formula & symmetry & method & average distance from the Se site to the atoms in its nearest-neighbour shell [Å] \\
\hline
Ta2Nb4Se15 & Cm & DFT (r2SCAN) & 2.620 \\
InGaScAlSe6 & Cm & DFT-PBE & 2.629 \\
Bi4O3Se3 & C2 & PBE+D3(BJ) & 2.844 \\
SnGe2Se3 & Cm & DFT-PBE & 2.914 \\